Simulation summary

Task: estimate the TPSS result for Fe<sub>5</sub>Pt<sub>2</sub>Ni<sub>4</sub>Ag (Pmm2) (+0.75% shear deformation between [010] and [001]).
Answer: magnetic moment 1.41 Bohr magnetons per atom

Q: What does PBE give for GeSi<sub>2</sub> (I-4m2) (under uniaxial strain of -1% in the [001] direction)?
A: The volume is 21.3 Å3/atom.